Calculated properties

Crystal & Case & Method & Remark & Result \\
\hline
atomic H on N(CH$_{3}$)$_{2}$-precovered Mo(110) (2.7 N(CH$_{3}$)$_{2}$/nm²) & 1.12 nm² cell & rev-vdW-DF2 & - & adsorbate net charge from Bader charge analysis -0.48 e; adsorption-induced work function change -0.01 eV; harmonic ν$_{max}$ of the adsorbate 1163 1/cm \\
Ta(HBr)NBr adsorbed on N-terminated ε-TaN(10-11) & - & rev-vdW-DF2 & some starts fell apart, so it may be short-lived & adsorbate net charge from Bader charge analysis -0.83 e; work-function difference between the surface with and without the adsorbate, one adsorbate per 1.12 nm² -0.33 eV; harmonic ν$_{max}$ of the adsorbate 2069 1/cm \\
HI on Si(100)-(2×1) bearing an OH–H pair on every dimer in the same-side (non-alternating) arrangement along the row & coverage 0.85 per nm², intact & r2SCAN+rVV10 & at best metastable, as a reacted form is lower in r2SCAN+rVV10 & Q$_{Bader}$(adsorbate), net 0.04 e; vacuum level shift upon adsorption 0.01 eV \\
SiClCH₃ on Cu(111) & - & rev-vdW-DF2 & - & adsorbate net charge from Bader charge analysis 0.15 e; work-function difference between the surface with and without the adsorbate, one adsorbate per 0.9 nm² -0.26 eV; harmonic ν$_{max}$ of the adsorbate 3020 1/cm \\
Cr(CO)$_{6}$(ads) on surface-fluorinated monoclinic-phase HfO$_{2}$($\bar{1}$11) with 18.3 F per 100 Å² & coverage 0.76 per nm², intact & r2SCAN+rVV10 & the surface is metastable, as it has a lower form; a bond of the surface opens & Q$_{Bader}$(adsorbate), net 0.05 e; vacuum level shift upon adsorption -0.49 eV \\
atomic Br adsorbed on Si-terminated C54-TiSi2(111) precovered with 8.8 Br per nm² & 1.36 nm² cell & rev-vdW-DF2 & the surface itself rearranges; the layer has a lower arrangement that the search missed; the search may have missed a lower arrangement of the layer; may include a further rebuilding of the surface; the layer is metastable & adsorbate net charge from Bader charge analysis -0.51 e; adsorption-induced work function change -0.01 eV; harmonic ν$_{max}$ of the adsorbate 146 1/cm \\
SiMe3F adsorbed on hydroxylated monoclinic ZrO2(-111), with 4.5 bridging OH per nm² & coverage 0.75 per nm², intact & r2SCAN+rVV10 & at best metastable, as a reacted form is lower in r2SCAN+rVV10 & Q$_{Bader}$(adsorbate), net 0.00 e; vacuum level shift upon adsorption -0.56 eV \\
CH$_{2}$CC adsorbed on the Ni (111) facet & - & rev-vdW-DF2 & - & adsorbate net charge from Bader charge analysis -0.65 e; work-function difference between the surface with and without the adsorbate, one adsorbate per 0.85 nm² -0.36 eV; harmonic ν$_{max}$ of the adsorbate 3071 1/cm \\
Ni(CO)$_{2}$ adsorbed on NiSi(111) exposing both Ni and Si atoms & - & rev-vdW-DF2 & - & adsorbate net charge from Bader charge analysis -0.22 e; work-function difference between the surface with and without the adsorbate, one adsorbate per 1.16 nm² 0.06 eV; harmonic ν$_{max}$ of the adsorbate 2024 1/cm \\
Hf(MeCp)2Me(OMe) adsorbed on hydroxylated α-Al2O3(0001), with 15.3 bridging OH per nm² & coverage 0.73 per nm², intact & r2SCAN+rVV10 & - & Q$_{Bader}$(adsorbate), net 0.00 e; vacuum level shift upon adsorption 0.11 eV \\
Ti(CH3NCH2)(N(CH3)2)2Cp adsorbed on N/Ti-terminated TiN(100) & - & rev-vdW-DF2 & - & adsorbate net charge from Bader charge analysis -0.87 e; work-function difference between the surface with and without the adsorbate, one adsorbate per 1.34 nm² 0.31 eV; harmonic ν$_{max}$ of the adsorbate 3122 1/cm \\
CH3CNC adsorbed on Ru(10-15) & - & rev-vdW-DF2 & - & adsorbate net charge from Bader charge analysis -0.76 e; work-function difference between the surface with and without the adsorbate, one adsorbate per 1.35 nm² -0.15 eV; harmonic ν$_{max}$ of the adsorbate 3032 1/cm \\